DFT results

When MoCl5 adsorbed on a full inhibitor layer of acetic acid (bound by AcOH + OH* → C2H3O2* + H2O; 3.4 per nm²) on amorphous SiO2 with 4.1 OH per 100 Å² of surface (1.45 nm² cell) is calculated with transition-state theory on r2SCAN+rVV10 (remark: not checked against measurements; one patch of a glass that a learned potential made; the slab has a lower form; with estimated vibrations), the Arrhenius activation energy of molecular desorption (400 °C) is 1.12 eV, the log10 of the prefactor of molecular desorption in s⁻¹ (400 °C) is 17.6, the log10 of the rate constant of molecular desorption in s⁻¹ (250 °C) is 6.7, the log10 of the rate constant of molecular desorption in s⁻¹ (400 °C) is 9.2 and the log10 of the rate constant of molecular desorption in s⁻¹ (550 °C) is 10.7.
We ran transition-state theory on ωB97M-V//r2SCAN+rVV10 on tricarbonyl(1,3-cyclohexadiene)ruthenium adsorbed on a full inhibitor layer of acetylacetone (enol) (bound by Hacac + NH2* → C5H7O2* + NH3; 3.4 per nm²), less one molecule per cell, on a-Si3N4 with 4.3 NH2/nm² and 4.3 NH/nm² (1.16 nm² cell) (remark: not checked against measurements; one patch of a glass that a learned potential made; the slab has a lower form; with estimated vibrations) and found that its Arrhenius activation energy of molecular desorption (250 °C) is 0.75 eV, its log10 of the rate constant of molecular desorption in s⁻¹ (150 °C) is 9.1, its log10 of the rate constant of molecular desorption in s⁻¹ (250 °C) is 10.8 and its log10 of the rate constant of molecular desorption in s⁻¹ (350 °C) is 12.0.
We ran transition-state theory on optB88-vdW//r2SCAN+rVV10 on trimethylamine adsorbed on bare W(110) slab (1.13 nm² cell) (remark: not checked against measurements) and found that its Arrhenius activation energy of molecular desorption (250 °C) is 1.16 eV, its log10 of the rate constant of molecular desorption in s⁻¹ (150 °C) is 3.1, its log10 of the rate constant of molecular desorption in s⁻¹ (250 °C) is 5.8, its log10 of the rate constant of molecular desorption in s⁻¹ (350 °C) is 7.6 and its log10 of the rate constant of molecular desorption in s⁻¹ (450 °C) is 8.8.
When MoCl5 adsorbed on a full inhibitor layer of aniline (bound by aniline → C6H6N* + ½ H2; 2.0 per nm²), less one molecule per cell, on bare Co(0001) slab (1.47 nm² cell) is calculated with transition-state theory on optB88-vdW//r2SCAN+rVV10 (remark: not checked against measurements; its electronic state is in doubt; with estimated vibrations), the Arrhenius activation energy of molecular desorption (400 °C) is 4.03 eV, the log10 of the rate constant of molecular desorption in s⁻¹ (250 °C) is -21.0, the log10 of the rate constant of molecular desorption in s⁻¹ (400 °C) is -12.3 and the log10 of the rate constant of molecular desorption in s⁻¹ (550 °C) is -6.8.
When trimethoxy(phenyl)silane adsorbed on bare Cu(111) slab (1.48 nm² cell) is calculated with transition-state theory on optB88-vdW//r2SCAN+rVV10 (remark: not checked against measurements), the Arrhenius activation energy of molecular desorption (250 °C) is 0.85 eV, the log10 of the rate constant of molecular desorption in s⁻¹ (150 °C) is 9.2, the log10 of the rate constant of molecular desorption in s⁻¹ (250 °C) is 11.2 and the log10 of the rate constant of molecular desorption in s⁻¹ (350 °C) is 12.4.
When bis(ethylcyclopentadienyl)ruthenium adsorbed on a full inhibitor layer of acetylacetone (enol) (bound by Hacac → C5H7O2* + ½ H2; 2.5 per nm²), less one molecule per cell, on bare Ru(0001) slab (1.57 nm² cell) is calculated with transition-state theory on r2SCAN+rVV10 (remark: not checked against measurements; with estimated vibrations), the Arrhenius activation energy of molecular desorption (250 °C) is 1.01 eV, the log10 of the prefactor of molecular desorption in s⁻¹ (250 °C) is 18.2, the log10 of the rate constant of molecular desorption in s⁻¹ (150 °C) is 6.2, the log10 of the rate constant of molecular desorption in s⁻¹ (250 °C) is 8.5 and the log10 of the rate constant of molecular desorption in s⁻¹ (350 °C) is 10.1.
When MoO2Br2 adsorbed on hydroxylated monoclinic ZrO2(-111), with 4.5 bridging OH per nm² (1.33 nm² cell) is calculated with transition-state theory on ωB97M-V//r2SCAN+rVV10 (remark: not checked against measurements; includes a rearrangement of the surface; the adsorbed molecule has a nearly broken bond), the Arrhenius activation energy of molecular desorption (250 °C) is 2.66 eV, the log10 of the rate constant of molecular desorption in s⁻¹ (150 °C) is -13.6, the log10 of the rate constant of molecular desorption in s⁻¹ (250 °C) is -7.5, the log10 of the rate constant of molecular desorption in s⁻¹ (350 °C) is -3.4 and the log10 of the rate constant of molecular desorption in s⁻¹ (450 °C) is -0.5.
When MoCl5 adsorbed on a full inhibitor layer of butylphosphonic acid (bound by BuPO3H2 + H* → PC4H10O3* + H2; 5.1 per nm²), less one molecule per cell, on Si(100)-(2×1) with two H per dimer, one on each dimer atom (1.18 nm² cell) is calculated with transition-state theory on HSE06-D3(BJ)//r2SCAN+rVV10 (remark: not checked against measurements; its electronic state is in doubt; with estimated vibrations), the Arrhenius activation energy of molecular desorption (400 °C) is 0.52 eV, the log10 of the rate constant of molecular desorption in s⁻¹ (250 °C) is 11.5 and the log10 of the rate constant of molecular desorption in s⁻¹ (400 °C) is 12.7.